{"formula": "splitting of surface-bound MoOCl4 into adsorbed MoCl4 and one oxygen adatom on the silicon-terminated (112) face of tetragonal MoSi2 precovered with 19.4 molybdenum atoms per square nanometer", "case": "surface cell area 1.24 nm²", "xc": "rev-vdW-DF2", "remark": "this method missed its lab check on clean surfaces' barriers; the surface itself rearranges; the layer rearranges into a lower form than its reference; an adsorbed state may be short-lived; it may split as it lands; the barrier may be far too high, as the path may not begin at the reactant's lowest pose; only an estimate, as no saddle converged", "intrinsic activation energy of the surface step, from the adsorbed reactant [eV]": 0.38}